DFT results

The Sn_C defect in 4H-SiC (4H polytype, carbon h site, +1 charge state with 1 unpaired spin) was studied in DFT (PBEsol) (remark: rough, as its electronic state depends on the k-points; sensitive to a small gap between the defect's levels), where its spring constant for stretching between tin and the closest silicon atom equals 16.5 eV/Å², its Sn–Si stretching force constant for the 2nd nearest Si atom equals 14.7 eV/Å² and its Sn–Si bond-stretching force constant k (3rd–4th closest Si atoms) equals 13.8 eV/Å².